Computed values

When Ti2GeSi2 (space group Immm, no. 71) (in the unit cell of Ti2PtSi2) is calculated with HSEsol, the average DOS within approximately ±0.2 eV of the Fermi level is 0.528 states/eV per atom. When TiNbSi (space group I4/mmm, no. 139) is calculated with optB88-vdW, the average DOS within approximately ±0.2 eV of the Fermi level is 0.671 states/eV per atom. When InCu2Rh3 (space group P4/mmm, no. 123) is calculated with rev-vdW-DF2, the average DOS within approximately ±0.2 eV of the Fermi level is 1.198 states/eV per atom, the spin polarisation of the electronic states near the Fermi level is -23.92 % and the largest single-site spin moment (m_max) is 0.640 μB. We ran HSE03+SOC on Hf2GeN (space group P63/mmc) (on the lattice of Ti2GeN) and found that its average DOS within approximately ±0.2 eV of the Fermi level is 0.252 states/eV per atom.